| Crystal | Space group | Case | Theory | Remark | ν_res, lowest resonant scattering frequency of phonons, sharp or broad, from phase shifts [THz] |
|---|---|---|---|---|---|
| C (carbon) | Fd-3m | N at a substitutional site, charge-neutral, 1 unpaired spin | HSE06 (partly with r²SCAN force constants) + T-matrix | not checked against measurements; leaves out scattering by the defect's spin or reorientation; from a small supercell, whose images affect the defect strongly | 26 |
| wurtzite beryllium monoxide | P6_3mc | F interstitial, charge state -1 | HSE06 (partly with r²SCAN force constants) + T-matrix | not checked against measurements; the defect's scattering is probably a little low; a charged defect's resonance can depend on the cell's size | 7.1 |